At the WC level, orthorhombic nickel monosilicide (space group Pmmn) shows a density of electronic states g(E) within roughly 0.2 eV on either side of the Fermi level of 0.274 states/eV per atom and a mean magnitude of the group velocity on the Fermi surface of 5.873 10⁵ m/s.